Compound; Symmetry; System; Functional; Remark; Result; observed
F6 Fe1 Na3; P21/c, monoclinic; neutral vacancy on the iron sublattice (V_Fe), 40 atoms/cell; HISS; doubtful; calculated largest eigenvalue gap in the neighborhood of the Fermi level 1.912 eV; -
Br1 Cl3 W1; C2/m, monoclinic; iodine atom occupying a chlorine lattice site (I_Cl) (2-fold site), I doping level: 16.7%; DFT (LDA); -; "calculated largest eigenvalue gap in the neighborhood of the Fermi level 0.741 eV; calculated gap between the highest occupied and lowest unoccupied levels 0.000 eV"; -
Cl6 Fr2 Na1 Tl1; Fm-3m, cubic; -; DFT (r2SCAN); -; "calculated largest eigenvalue gap in the neighborhood of the Fermi level 3.156 eV; calculated gap between the highest occupied and lowest unoccupied levels 2.291 eV"; -
Al1 O5 Sc1 Ti1; Cmc21, orthorhombic; nitrogen atom occupying an oxygen lattice site (N_O) (site 4 of 5), 1 in every 30 substituted; hybrid DFT (HSE06); -; "calculated largest eigenvalue gap in the neighborhood of the Fermi level 2.285 eV; calculated gap between the highest occupied and lowest unoccupied levels 2.285 eV; total spin magnetic moment of the cell 1 μ_B; maximum local spin moment 0.673 μ_B"; -
In1 N3 Sc2; P2/m, monoclinic; -; r²SCAN+D3(BJ); -; "calculated largest eigenvalue gap in the neighborhood of the Fermi level 1.204 eV; calculated gap between the highest occupied and lowest unoccupied levels 1.204 eV"; -
ordered Hg0.125Zn0.875Se; Pm, monoclinic; -; PBE0; -; "calculated largest eigenvalue gap in the neighborhood of the Fermi level 2.357 eV; calculated gap between the highest occupied and lowest unoccupied levels 2.357 eV"; -
ordered Ga0.25Al0.75P0.25As0.75; Amm2, orthorhombic; neutral gallium on the phosphorus site (Ga_P), 64 atoms/cell; DFT-PBEsol; doubtful: the moment doesn't fit the electron count, so bands are partly filled on this k-mesh; "calculated largest eigenvalue gap in the neighborhood of the Fermi level 0.515 eV; calculated gap between the highest occupied and lowest unoccupied levels 0.000 eV"; -
LiBr; F-43m; I substituting for Br, 1 in 27; B1WC; -; "calculated largest eigenvalue gap in the neighborhood of the Fermi level 5.748 eV; calculated gap between the highest occupied and lowest unoccupied levels 5.748 eV"; undoped LiBr (Fm-3m): band gap 7.9 eV
Ni1 S4 Zr2; Cm, monoclinic; -; hybrid DFT (HSE06); -; "calculated largest eigenvalue gap in the neighborhood of the Fermi level 0.809 eV; calculated gap between the highest occupied and lowest unoccupied levels 0.809 eV"; -
ordered Ba0.5Ca0.5SnO3; Pmn21, orthorhombic; neutral vacancy on the oxygen sublattice (V_O) (site 2 of 4), 40 atoms/cell; hybrid DFT (HSE06); -; "calculated largest eigenvalue gap in the neighborhood of the Fermi level 1.678 eV; calculated gap between the highest occupied and lowest unoccupied levels 1.678 eV"; -
Bi2 O2 Te1; I4/mmm, tetragonal; magnesium atom occupying a bismuth lattice site (Mg_Bi), Mg doping level: 25%; DFT (r2SCAN); -; "calculated largest eigenvalue gap in the neighborhood of the Fermi level 0.405 eV; calculated gap between the highest occupied and lowest unoccupied levels 0.000 eV"; -
In2GaP2Sb; I-4m2; -; hybrid DFT (HSE06); -; "calculated largest eigenvalue gap in the neighborhood of the Fermi level 0.709 eV; calculated gap between the highest occupied and lowest unoccupied levels 0.709 eV"; -